Calculated properties

compound; space group; method; elastic shear modulus [GPa]; Young's modulus E [GPa]
WMnCo2; #225; DFT (r2SCAN); 131; 330